First-principles data

Calculations on NbOI2-structured NbOI2 in the monolayer limit (at -1% biaxial strain, uniform polarization reversal at fixed lattice, at the transition state) with r²SCAN+rVV10 (remark: not checked against measurements) yield a distance from 6-fold coordinated niobium to the nearest oxygen atom of 1.89 Å, a longest Nb-O distance for 6-coordinate Nb of 1.97 Å, a distance from 6-fold coordinated niobium to the nearest iodine atom of 2.78 Å and a longest Nb-I distance for 6-coordinate Nb of 2.89 Å.